| Formula | Symmetry | System | Theory | Remark | Average carrier speed at the Fermi level [×10⁵ m/s] |
|---|---|---|---|---|---|
| MoRh₂O₆ | P4₂/mnm | DFT-r2SCAN optimised crystal structure | LAK | it has a gap, or nearly one, in some functional, so may be no metal | 1.61 |